Q: What does PBEsol give for monoclinic Cu2CdSiS2Se2 in C2, #5?
A: The electron effective mass is 0.11 m_0.

Q: What does HSE03 give for RbICl2 in R-3m?
A: The lowest Γ-point phonon frequency excluding acoustic modes (imaginary reported as negative) is 27.81 cm⁻¹.

Q: What does rSCAN give for orthorhombic MoTa3 in Immm, #71 (under 8 GPa pressure)?
A: The electronic DOS in a window of about ±0.2 eV centered on the Fermi energy is 0.865 states/eV per atom and the avg. Fermi velocity v_F is 5.023 10⁵ m/s.

Task: estimate the LDA result for hexagonal Ti3Ir2NiAl3 in P-62m, #189.
Answer: enthalpy of formation -0.8 eV/atom